{"compound": "short-circuited Ir(111)/Hf0.5Zr0.5O2(111)/Ir(111) capacitor with the film in the ferroelectric Pca2_1 phase", "system": "6 cation planes thick, ordered alloy, fcc Ir strained to fit the film, abrupt single-domain model, polarization counted from cubic fluorite, with 1/2 O removed for each outermost cation at its top interface, polarized toward the top interface, at the interface that the polarization points away from", "method": "r²SCAN+rVV10", "remark": "not checked against measurements", "N_contacts/A for Zr(film)–Ir(electrode) [per nm²]": 13.3, "minimum Zr(film)–Ir(electrode) interatomic distance d_min [angstrom]": 3.04, "mean contact distance d(Zr_film–Ir_electrode) [angstrom]": 3.39}